4H-SiC, vanadium dopant on a Si site adjacent to an interstitial F atom, at the h site of the Si sublattice in 4H, -2 charge state, total spin 1, near-Cs symmetry by DFT-HSE06 → total spin population on the C atoms -0.01 electrons, total spin population on the F atoms 0.03 electrons, total spin population on the Si atoms 0.11 electrons, total spin population on the V atoms 1.87 electrons